First-principles data

Compound & Space group & System & Functional & r_min(Ba–P), charge state q = +1 [Å] & Displacement of Ba from the lattice site in charge state +1 [Å] & r_min(Ba–P), charge state q = 0 [Å] & Displacement of Ba from the lattice site in charge state 0 [Å] & r_min(Ba–P), charge state q = -1 [Å] & Displacement of Ba from the lattice site in charge state -1 [Å] \\
\hline
Al1 In1 P2 & #115 & Ba-on-In substitution (Ba_In) & r2SCAN meta-GGA & 2.91 & 0.91 & 2.88 & 0.69 & 2.92 & 0.40 \\